DFT results

According to r²SCAN, monoclinic KSbB₂O₆ (Cc) has an elastic constant (C44) of 62.0 GPa, an elastic constant (C55) of 87.1 GPa, an elastic constant (C66) of 38.5 GPa, an elastic constant (C15) of 27.1 GPa, an elastic constant (C25) of 23.9 GPa and an elastic constant (C35) of 1.6 GPa.
At the r²SCAN level, tetragonal Mn₇GeN₂ (P4/mmm) shows an elastic constant (C11) of 229 GPa, an elastic constant (C12) of 59.7 GPa, an elastic constant (C13) of 46.3 GPa, an elastic constant (C33) of 216 GPa, an elastic constant (C44) of 51.9 GPa and an elastic constant (C66) of 58.0 GPa.